Rh4GaSi3 in R3 by r2SCAN meta-GGA → unscreened plasma frequency 3.03 eV, vF,rms 2.82 ×10⁵ m/s, bulk resistivity × electron mean free path 15.9 ×10⁻¹⁶ Ω m², minimum plasma frequency 3.01 eV, largest intraband plasma frequency 3.09 eV, ρλ product along the best axis 15.3 ×10⁻¹⁶ Ω m²